gaseous NbS, name: niobium monosulfide / PBE0-D3(BJ)//ωB97X-D3(BJ) (remark: not checked against measurements; a ground state's spin is unsure) / adiabatic electron affinity 1.06 eV / anion vertical detachment energy 1.08 eV
gaseous Ru(allyl), name: (allyl)ruthenium / ωB97M-V//ωB97X-D3(BJ) (remark: not checked against measurements; a ground state's spin is unsure; spin-contaminated; lacks the spin-orbit correction) / adiabatic electron affinity 0.30 eV
gaseous CCl3O, name: trichloromethoxy radical / r2SCAN-D4//ωB97X-D3(BJ) (remark: this method's mean absolute error is over its lab check's limit) / adiabatic electron affinity 4.81 eV
gaseous ZnMe(NEtMe), name: (ethylmethylamido)(methyl)zinc / PBE0-D3(BJ)//ωB97X-D3(BJ) (remark: not checked against measurements; the ion is at best metastable) / adiabatic electron affinity -0.30 eV / anion vertical detachment energy 0.67 eV
gaseous RhClBr2, name: dibromochlororhodium / B2GP-PLYP-D3(BJ)//ωB97X-D3(BJ) (remark: not checked against measurements; a ground state's spin is unsure) / adiabatic electron affinity 3.81 eV
gaseous Si(iPr)Cl3, name: trichloro(isopropyl)silane / B2GP-PLYP-D3(BJ)//ωB97X-D3(BJ) / adiabatic electron affinity 0.23 eV
gaseous Si(nPr)F3, name: trifluoro(propyl)silane / B2GP-PLYP-D3(BJ)//ωB97X-D3(BJ) (remark: the ion is at best metastable; a dipole-bound anion wouldn't show in this basis) / adiabatic electron affinity -0.97 eV
gaseous GeH3(OH), name: hydroxygermane / PBE0-D3(BJ)//ωB97X-D3(BJ) (remark: not checked against measurements; the ion is at best metastable) / adiabatic electron affinity -0.61 eV / anion vertical detachment energy 0.76 eV
gaseous Mo(O)H2, name: dihydridooxomolybdenum / PBE0-D3(BJ)//ωB97X-D3(BJ) (remark: not checked against measurements; a ground state's spin is unsure) / adiabatic electron affinity 1.26 eV / anion vertical detachment energy 1.28 eV
gaseous MgH2, name: magnesium dihydride / CCSD(T)//ωB97X-D3(BJ) (remark: not checked against measurements; the ion is at best metastable) / adiabatic electron affinity 0.09 eV / anion vertical detachment energy 0.58 eV
gaseous Co(MeCp)(CO)2, name: dicarbonyl(methylcyclopentadienyl)cobalt / B2GP-PLYP-D3(BJ)//ωB97X-D3(BJ) (remark: not checked against measurements; the double hybrid and the other functionals disagree) / adiabatic electron affinity -1.43 eV / anion vertical detachment energy 0.14 eV
gaseous ZrCpH, name: (cyclopentadienyl)hydridozirconium / PBE0-D3(BJ)//ωB97X-D3(BJ) (remark: not checked against measurements; a ground state's spin is unsure) / adiabatic electron affinity 0.63 eV / anion vertical detachment energy 0.63 eV
gaseous CO2, name: carbon dioxide / CCSD(T)//ωB97X-D3(BJ) (remark: not checked against measurements; the ion is at best metastable) / adiabatic electron affinity -0.55 eV / anion vertical detachment energy 0.96 eV
gaseous RuCl3(NH2), name: amidotrichlororuthenium / B2GP-PLYP-D3(BJ)//ωB97X-D3(BJ) (remark: not checked against measurements; a ground state's spin is unsure) / adiabatic electron affinity 3.13 eV / anion vertical detachment energy 4.09 eV
gaseous SnF3(NHMe2), name: (dimethylamine)trifluorotin / ωB97M-V//ωB97X-D3(BJ) (remark: not checked against measurements) / adiabatic electron affinity (the anion is in loosely held pieces) 3.37 eV
gaseous Ir(CO)3(NO), name: tricarbonyl(nitrosyl)iridium / B2GP-PLYP-D3(BJ)//ωB97X-D3(BJ) (remark: not checked against measurements; spin-contaminated) / adiabatic electron affinity 0.92 eV / anion vertical detachment energy 2.48 eV
gaseous Co(CO)(NO)(CNMe), name: carbonyl(methyl isocyanide)(nitrosyl)cobalt / PBE0-D3(BJ)//ωB97X-D3(BJ) (remark: not checked against measurements; the double hybrid and the other functionals disagree) / adiabatic electron affinity 1.17 eV / anion vertical detachment energy 1.83 eV
gaseous La(SMe)2, name: bis(methanethiolato)lanthanum / ωB97M-V//ωB97X-D3(BJ) (remark: not checked against measurements) / adiabatic electron affinity (the anion is rearranged) 0.91 eV
gaseous PH2(OSiMe3), name: (trimethylsiloxy)phosphine / ωB97M-V//ωB97X-D3(BJ) (remark: not checked against measurements; the ion is at best metastable) / adiabatic electron affinity -0.58 eV / anion vertical detachment energy 2.01 eV
gaseous RuOF3, name: trifluorooxoruthenium / CCSD(T)//ωB97X-D3(BJ) (remark: not checked against measurements; a ground state's spin is unsure) / adiabatic electron affinity 3.57 eV / anion vertical detachment energy 3.86 eV
gaseous CrBr, name: chromium monobromide / r2SCAN-D4//ωB97X-D3(BJ) (remark: not checked against measurements; a ground state's spin is unsure) / adiabatic electron affinity 1.30 eV / anion vertical detachment energy 1.50 eV
gaseous TaCpCl3, name: trichloro(cyclopentadienyl)tantalum / ωB97M-V//ωB97X-D3(BJ) (remark: not checked against measurements; a ground state's spin is unsure) / adiabatic electron affinity 1.49 eV
gaseous SiMe3Br, name: bromotrimethylsilane / PBE0-D3(BJ)//ωB97X-D3(BJ) (remark: not checked against measurements; the ion is at best metastable) / adiabatic electron affinity (the anion is in loosely held pieces) -0.54 eV / anion vertical detachment energy (the anion is in loosely held pieces) 3.32 eV
gaseous Hf(OMe)4(PH3), name: tetramethoxo(phosphine)hafnium / PBE0-D3(BJ)//ωB97X-D3(BJ) (remark: not checked against measurements; the ion is at best metastable) / adiabatic electron affinity -0.32 eV / anion vertical detachment energy 0.89 eV